Calculated properties

| Compound | Symmetry | Method | Sommerfeld constant γ [mJ/(mol K²)] |
|---|---|---|---|
| Sr2Mg | I4/mmm, #139 | PBEsol with the coupling to phonons | 7.28 |
| LaAg5 | F-43m | PBEsol with the coupling to phonons | 6.47 |
| SrGeN | P4/nmm, #129 | PBEsol with the coupling to phonons | 2.32 |
| Ba2SrSi6 | P-3m1, #164 | PBEsol with the coupling to phonons | 9.00 |
| CaIrSi2 | Cmcm, #63 | PBEsol with the coupling to phonons | 6.71 |
| CsCl-type LiHg | - | PBEsol with the coupling to phonons | 2.17 |
| ZrGeSb | P4/nmm, #129 | PBEsol with the coupling to phonons | 3.03 |
| CeCo2B2C | I4/mmm | PBEsol with the coupling to phonons | 7.77 |